r2SCAN gives intermetallic CaIr$_{2}$Ga$_{2}$ [I4/mmm] a Fermi-level density of states g(E$_{F}$) in the presence of SOC of 0.24 per eV per atom.